GGA-PBEsol gives niobium phosphide(11$\bar{2}$0) in P$\bar{6}$m2 (slab thickness = 9.9 Å) a DOS near E$_{F}$ (about ±0.2 eV) of 0.549 states/eV per atom. RPBE predicts that a (11$\bar{2}$0)-oriented film of vanadium nitride (t ≈ 8 Å, outermost V atoms replaced with Ti) has a DOS near E$_{F}$ (about ±0.2 eV) of 0.428 states/eV per atom, a spin polarisation near the Fermi level of 41.15 % and a highest spin moment of any atom of 0.824 μB.